{"compound": "Sr3Al2Ge2", "system": "(010)-oriented film, thickness ~7 Å, Ga replacing the outermost Al atoms", "method": "AM05", "WF [eV]": 2.3}
{"compound": "orthorhombic TiTaMo2 (1 1 0)", "space_group": "Cmcm", "system": "10.3 Å thick film", "method": "DFT (PBEsol)", "WF [eV]": 4.1}